Calculated properties

- GaAl2As3 (P3m1): HSE06@PBE calculated smallest direct gap 1.673 eV
- GeSc2SeTe3 (Imm2), +1.6% uniaxial strain parallel to [010]: DFT-PBEsol calculated smallest direct gap 0.168 eV
- KBiTe2 (R-3m), +1.6% isotropic strain within the (0001) plane: GW (G0W0@PBE) calculated smallest direct gap 1.694 eV
- YLuO3 (P63/mmc), -1.2% uniaxial strain parallel to [0001]: DFT-PBEsol calculated smallest direct gap 3.019 eV
- ordered BaMo0.5W0.5O4 (I-4): HSE06@PBE calculated smallest direct gap 6.001 eV
- ordered Mo0.75W0.25S2 (P-6m2): rVV10 calculated smallest direct gap 1.580 eV
- Ge4STe3 (Pm), +1% uniaxial strain along [001]: optB88-vdW calculated smallest direct gap 0.392 eV
- ordered Mg0.2Cd0.8O (Cm): HSE06@PBE calculated smallest direct gap 1.423 eV
- ordered Ga0.5Al0.5As (P3m1), +3.6% isotropic strain within the (0001) plane: HSE06@PBE calculated smallest direct gap 1.065 eV
- ZrSi3O8 (P3m1): DFT-r2SCAN calculated smallest direct gap 5.054 eV
- TiSiO4 (F-43m), +1.2% shear, axes [110] and [001]: DFT-HSE06 calculated smallest direct gap 5.914 eV
- ordered MgSn0.5Si0.5As2 (C2): revTPSS calculated smallest direct gap 1.058 eV
- Cd2SnO4 (Pbam): DFT-HSE06 calculated smallest direct gap 1.891 eV
- ordered CdPbS1.5Se0.5 (P3m1), at the lattice parameters of Cd2Hg2S3Se: DFT-PBEsol calculated smallest direct gap 1.504 eV
- Sr3ZrTi2O9 (P4/mmm): DFT-PBE calculated smallest direct gap 2.070 eV
- ordered In0.375Al0.625N (P3m1), +0.75% shear, axes [1-100] and [0001]: PBE0@PBE calculated smallest direct gap 2.119 eV